Calculated properties

GGA-PBEsol gives ordered W0.75Mo0.25O3 in No. 47 (-0.8% biaxial strain in the (010) plane) (remark: doubtful) a mean electron effective mass of 0.22 electron masses. GGA-PBEsol gives MgCd2Hg2S5 in No. 160 (at 6 GPa) a mean electron effective mass of 0.08 electron masses. r²SCAN gives SrPdSb2O6 in R3 (remark: doubtful: two programs disagree under PBEsol) a mean electron effective mass of 1.14 electron masses. r2SCAN+rVV10 gives WSe2 (tungsten diselenide) in No. 187 (at 1 GPa) a mean electron effective mass of 0.50 electron masses. rVV10 gives C10H24P2O4 in No. 12 (+2% uniaxial strain along [001], other dimensions held) a mean electron effective mass of 2.01 electron masses. GGA-PBEsol predicts that InS (indium monosulfide) in No. 58 (-3% uniaxial strain along [100]) (remark: doubtful: it relaxed to a cell whose proportions differ from the given one's by over 8%) has a mean electron effective mass of 0.22 electron masses. In the lab, unstrained InS (orthorhombic, Pnnm) shows an electron mass of 0.4 m_e. r²SCAN predicts that MgGaF5 in C2/c has a mean electron effective mass of 0.57 electron masses. r2SCAN+rVV10 predicts that ZrTiSnS6 in No. 156 (remark: doubtful) has a mean electron effective mass of 0.95 electron masses. mBJ gives MgCN2 (magnesium cyanamide) in No. 166 (-1.5% biaxial strain in the (11-20) plane) (remark: doubtful) a mean electron effective mass of 1.01 electron masses. HSE06+D3 gives HfZr2S5Te in No. 1 (+2% biaxial strain in the (001) plane) (remark: doubtful) a mean electron effective mass of 0.71 electron masses. rMS-RPBEl gives Mg2SiO4 (magnesium orthosilicate) in No. 164 a mean electron effective mass of 0.41 electron masses. optB86b-vdW predicts that Al2Te2S3 in No. 12 (remark: doubtful) has a mean electron effective mass of 0.57 electron masses. HSE06+D3 gives YGaO3 in No. 99 (on the lattice of BiGaO3) a mean electron effective mass of 0.34 electron masses. DFT-LDA predicts that CsAgC2 in P42/mmc (remark: doubtful: it relaxed to a cell whose proportions differ from the given one's by over 8%) has a mean electron effective mass of 0.38 electron masses. mBEEF gives KCoO2 in No. 194 a mean electron effective mass of 1.56 electron masses. HSE06+D3 predicts that C5H5NO in P41212 (at 4 GPa) (remark: doubtful) has a mean electron effective mass of 2.29 electron masses. TASK predicts that Cu2InGaS4 in No. 121 has a mean electron effective mass of 0.20 electron masses. GGA-PBEsol predicts that RbInBiH in P3m1 (on the lattice of RbGaBiH) has a mean electron effective mass of 0.04 electron masses. optB88-vdW gives Mg2C in Fm-3m (-1.5% biaxial strain in the (001) plane) a mean electron effective mass of 0.26 electron masses. GGA-PBEsol gives Ba5As2OTe in No. 123 a mean electron effective mass of 0.25 electron masses. r²SCAN gives Ag2ZnSnS4 (silver zinc tin sulfide) in No. 112 a mean electron effective mass of 0.15 electron masses. r2SCAN+D3(BJ) gives AgCN in R3m (-0.5% biaxial strain in the (11-20) plane) (remark: doubtful: it relaxed to a cell whose proportions differ from the given one's by over 8%) a mean electron effective mass of 0.57 electron masses. DFT-LDA gives C6H6GaIO2 in P-1 a mean electron effective mass of 2.86 electron masses. PBEsol+D3(BJ) gives C4H15B11Br6Pb in No. 2 a mean electron effective mass of 1.01 electron masses.